Simulation summary

Task: estimate the r²SCAN+rVV10 result for Sn4As2Se [No. 166].
Answer: ρ_calc 6.47 g/cm^3, ΔE vs. competing phases 120 meV atom⁻¹, cohesive energy 3.32 eV atom⁻¹ and density of states at the Fermi level 0.38 per eV per atom

Q: What does r²SCAN+rVV10 give for CoNb8Si2Te8 [C2]?
A: The formation energy is -0.6 eV atom⁻¹.

Task: estimate the r²SCAN+rVV10 result for HgNiSe2 (mercury nickel selenide) [No. 164].
Answer: ρ_calc 8.18 g/cm^3, ΔE vs. competing phases 117 meV atom⁻¹ and cohesive energy 2.97 eV atom⁻¹

Q: What does r²SCAN give for GeTaN3 [No. 148]?
A: The volume per atom is 11 Å³ per atom.

Task: estimate the r²SCAN+rVV10 result for InAlSnO5 (indium aluminum tin oxide) [No. 2].
Answer: ρ_calc 5.80 g/cm^3, ΔE vs. competing phases 90 meV atom⁻¹ and cohesive energy 5.30 eV atom⁻¹

Task: estimate the r²SCAN result for the (131) surface plane of intermetallic Pd9Pb [No. 65].
Answer: E_surf 1.4 J m⁻²

Q: What does r²SCAN give for Li6Tc3N6HF2 [No. 193]?
A: The volume per atom is 9 Å³ per atom.

Q: What does r²SCAN+rVV10 give for BiZn2Mn2GaTe4 [R3m]?
A: The volume per atom is 30 Å³ per atom.

Q: What does r²SCAN+rVV10 give for ZnScInSe4 [C2/c]?
A: The formation energy is -1.1 eV atom⁻¹.

Task: estimate the r²SCAN+rVV10 result for Mg2SnMoSe6 (magnesium tin molybdenum selenide) [No. 1].
Answer: ρ_calc 5.20 g/cm^3, ΔE vs. competing phases 54 meV atom⁻¹, cohesive energy 3.83 eV atom⁻¹ and density of states at the Fermi level 0.02 per eV per atom

Task: estimate the r²SCAN+rVV10 result for CuMg3SbF5 [P1].
Answer: volume per atom 13 Å³ per atom

Q: What does r²SCAN+U give for CoFe3V2O10 (cobalt iron vanadium oxide) [No. 5]?
A: The incompressibility is 130 GPa.

Q: What does r²SCAN+U+rVV10 give for BiNi2TiO6 (bismuth nickel titanium oxide) [No. 4]?
A: The magnetic moment per atom is 0.0 μB per atom.

Task: estimate the r²SCAN result for Ni3Fe3O8 (nickel iron oxide) [No. 166].
Answer: magnetic moment per atom 0.0 μB per atom

Q: What does r²SCAN give for TeO3 [No. 70]?
A: The magnetic moment per atom is 0.0 μB per atom.

Task: estimate the r²SCAN result for intermetallic Fe3Al8 [No. 15].
Answer: volume per atom 14 Å³ per atom

Q: What does HSE06 give for SrZr2N2S2 [No. 166]?
A: The theoretical E_g is 2.4 eV.

Q: What does r²SCAN+rVV10 give for CoPt2IrTe6 [R3m]?
A: The formation energy is -0.3 eV atom⁻¹.

Q: What does r²SCAN give for V2Si [I4/mmm]?
A: The volume per atom is 13 Å³ per atom.

Q: What does r²SCAN give for Sr2RuIO6 [No. 14]?
A: The ρ_calc is 5.67 g/cm^3, the ΔE vs. competing phases is 128 meV atom⁻¹ and the cohesive energy is 4.57 eV atom⁻¹.

Task: estimate the r²SCAN+U result for Cu5MgCo12O24 (copper magnesium cobalt oxide) [No. 119].
Answer: ρ_calc 6.12 g/cm^3 and ΔE vs. competing phases 3 meV atom⁻¹

Q: What does r²SCANh give for KGeH3 [No. 62]?
A: The volume per atom is 17 Å³ per atom.

Q: What does r²SCAN+U give for Fe2WO6 (iron tungsten oxide) [No. 160]?
A: The stabilization energy of the most stable spin configuration found, collinear or not, relative to the trial's own configuration is 13.6 meV per magnetic atom, the stabilisation energy of non-collinear magnetic order at fixed crystal structure is 18.4 meV per magnetic atom, the angle between the nearest non-collinear spins is 120 degrees, the noncollinear (NCL) energy gain ΔE vs. the lowest collinear (CL) state is 13.6 meV per magnetic atom, the energy lowering from the most stable planar or collinear to a non-coplanar spin structure is 0.0 meV per magnetic atom and the ΔE = E(FM) − E(lowest order, noncollinear included) is 207 meV per magnetic atom.

Task: estimate the r²SCAN result for Sr3GeO4 [Pa-3].
Answer: formation energy -2.6 eV atom⁻¹

Task: estimate the r²SCAN+rVV10 result for Zr2PtSb3 (zirconium platinum antimonide) [No. 115].
Answer: formation energy -0.7 eV atom⁻¹

Task: estimate the HSE06 result for LiNbO3-type FeInO3 [R3c].
Answer: theoretical E_g 3.6 eV

Task: estimate the r²SCAN+rVV10 result for TaNbO5 (tantalum niobium oxide) [No. 26].
Answer: ρ_calc 6.85 g/cm^3, ΔE vs. competing phases 33 meV atom⁻¹ and cohesive energy 7.16 eV atom⁻¹

Q: What does r²SCAN give for the (100) surface plane of V(AsO3)(O2) [No. 9] (remark: may be polar)?
A: The E_surf is 0.2 J m⁻².

Q: What does r²SCAN+rVV10 give for Cs2TlCoICl5 [No. 139]?
A: The largest atomic magnetic moment is 2.45 Bohr magnetons, the spontaneous magnetization is 0.00 T and the energy gain of the FM state over the most stable alternative spin configuration is -81 meV per magnetic atom.

Q: What does r²SCAN+rVV10 give for the (10-14) surface plane of RhBO3 [No. 167]?
A: The E_surf is 1.7 J m⁻².

Q: What does r²SCAN give for YNbF6 [R-3m]?
A: The ρ_calc is 3.70 g/cm^3, the ΔE vs. competing phases is 125 meV atom⁻¹ and the cohesive energy is 5.65 eV atom⁻¹.

Task: estimate the r²SCAN result for intermetallic Fe2Co [No. 123].
Answer: ρ_calc 8.23 g/cm^3, ΔE vs. competing phases 1 meV atom⁻¹, cohesive energy 4.85 eV atom⁻¹ and density of states at the Fermi level 0.38 per eV per atom